We ran SevenNet-l3i5 (machine-learned potential) on HfTiCr2N4 [P2/m] and found that its incompressibility is 175 GPa.